Calculated properties

With PET-MAD-S 1.6 (machine-learned potential), we obtain for rhombohedral HgCd<sub>4</sub>Te<sub>5</sub> in R3m a cell volume per atom of 35.3 A^3/atom.
With DFT-PBEsol, we obtain for triclinic Ga<sub>2</sub>CuLiSeS<sub>3</sub> in P1 an effective mass of electrons of 0.19 m0.
With PET-OMAD-S (machine-learned potential), we obtain for tetragonal GaPt<sub>2</sub>Ti<sub>3</sub> in P4/mmm a cell volume per atom of 15.0 A^3/atom.
With WC, we obtain for cubic InPd in Pm-3m (uniaxial [111] strain of +2.25%, laterally clamped) a DOS within ~0.2 eV of E<sub>F</sub> of 0.381 states/eV per atom and a mean carrier speed at the Fermi energy of 9.327 10⁵ m/s.
Calculations on hexagonal LaKSe<sub>2</sub> in P6<sub>3</sub>/mmc with DFT-PBEsol yield a C<sub>13</sub> of 19.31 GPa, a C<sub>33</sub> of 51.62 GPa, a C<sub>44</sub> of 17.60 GPa, a Hill-averaged Poisson ratio of 0.259, a polycrystalline longitudinal elastic wave velocity v<sub>l</sub> of 3.682 km s⁻¹ and a polycrystalline shear wave velocity of 2.099 km s⁻¹.
With hybrid DFT (HSE06), we obtain for V4SiSnC2 in P-6m2 a DOS within ~0.2 eV of E<sub>F</sub> of 0.450 states/eV per atom.
With vdW-DF2, we obtain for CaRhPtO6 in P312 a computed energy band gap of 0.00 eV.
Calculations on rhombohedral Ga<sub>2</sub>B<sub>2</sub>As<sub>3</sub>Sb in R3m with vdW-DF2 yield a cell volume per atom of 21.5 A^3/atom.